formula; functional; remark; result
amorphous Sb32Ge25Ga13S30; r2SCAN+rVV10; "a learned potential made the glass; this method failed its lab check; its conductivities tend to be low"; κAF(600 K) 0.193 W/(m·K)
40.9Ta2O5–54TiO2–5.1Nb2O5 glass (mol%); r2SCAN+rVV10; "a learned potential made the glass; this method failed its lab check; its conductivities tend to be low"; κAF(600 K) 0.926 W/(m·K)
Sb19Ge12Te38Se31 glass; r2SCAN+rVV10; "a learned potential made the glass; this method failed its lab check; its conductivities tend to be low"; κAF(600 K) 0.140 W/(m·K)
amorphous Al72Ti15Te13 oxide; r2SCAN+rVV10; "a learned potential made the glass; this method failed its lab check; its conductivities tend to be low"; κAF(600 K) 1.40 W/(m·K)
Ge26As15Se59 glass; r2SCAN+rVV10; "a learned potential made the glass; this method failed its lab check; its conductivities tend to be low"; "κAF(100 K) 0.134 W/(m·K); κAF(150 K) 0.144 W/(m·K); κAF(200 K) 0.148 W/(m·K); κAF(250 K) 0.150 W/(m·K); κAF(400 K) 0.153 W/(m·K); κAF(500 K) 0.153 W/(m·K)"
amorphous Al88Hf12 oxide; r2SCAN+rVV10; "a learned potential made the glass; this method failed its lab check; its conductivities tend to be low"; "κAF(100 K) 0.457 W/(m·K); κAF(150 K) 0.742 W/(m·K); κAF(200 K) 0.970 W/(m·K); κAF(250 K) 1.14 W/(m·K); κAF(400 K) 1.43 W/(m·K); κAF(500 K) 1.53 W/(m·K)"
amorphous Al50B50 oxide; r2SCAN+rVV10; "a learned potential made the glass; this method failed its lab check; its conductivities tend to be low"; "κAF(100 K) 0.413 W/(m·K); κAF(150 K) 0.604 W/(m·K); κAF(200 K) 0.746 W/(m·K); κAF(250 K) 0.852 W/(m·K); κAF(400 K) 1.04 W/(m·K); κAF(500 K) 1.11 W/(m·K)"
C42N28Si25H5 glass (2.903 g/cm3); r2SCAN+rVV10; "a learned potential made the glass; the alloy has partly unmixed; this method failed its lab check; its conductivities tend to be low"; κAF(600 K) 1.87 W/(m·K)